First-principles data

r²SCAN gives V5Te4 (I4/m) (remark: doubtful) a density of states within about 0.4 eV of the Fermi energy of 0.294 states/eV per atom, a spin polarization near the Fermi level of 36.04 % and a largest atomic spin magnetic moment of 2.416 Bohr magnetons.
r²SCAN-L predicts that SnGe4S2Se3 (R3m) (remark: doubtful: the gap is so narrow that the bands may be inverted) has a hole conductivity effective mass (directional harmonic mean) of 0.206 mₑ.
HSE12s gives NbMo6 (R-3) a calculated bandgap of 0.00 eV.
r²SCAN predicts that BGe5N8 (P1) (dopants close together) (remark: doubtful: the moment doesn't fit the electron count, so bands are partly filled on this k-mesh) has a total spin moment ms of the cell of 1.5 Bohr magnetons and a largest atomic spin magnetic moment of 0.587 Bohr magnetons.